DFT results

According to r²SCAN, Co2WSiGe [Cmcm] has a K_0 of 227 GPa. According to PET-MAD-S 1.6 (machine-learned potential), VCd₃Ga₃ [#166] has a K_0 of 80 GPa. According to PET-OMat-S+D3(BJ) (machine-learned potential), Al₂CS [#122] has a K_0 of 118 GPa. According to SevenNet-0 (machine-learned potential), Mg₂HfZr₃N₆ [#12] has a K_0 of 198 GPa.